Calculated properties

We ran WC on HfBaAs$_2$ (No. 194) and found that its energy of formation is -1.1 eV per atom.

When CsPbBiI6 (P312) is calculated with PBEsol+D3(BJ) (remark: doubtful: it includes the strain energy of another functional's geometry), the energy of formation is -1.0 eV per atom.

When SnPd$_2$Ca (No. 166) is calculated with PET-OMat-S (machine-learned potential), the shear modulus (Hill average) is 30.57 GPa, the Young's modulus (Hill average) is 77.62 GPa, the elastic constant C11 is 148.7 GPa, the elastic constant C12 is 69.50 GPa, the elastic constant C13 is 17.89 GPa and the elastic constant C33 is 64.39 GPa.

We ran PBEsol+DMFT on ordered Nb$_2$BSn$_{0.5}$Ge$_{0.5}$ (No. 187) and found that its largest lasting moment of a d shell in the paramagnet is 0.062 μB, its largest instantaneous moment of a d shell is 1.710 μB and its mass enhancement of the quasiparticles is 1.075.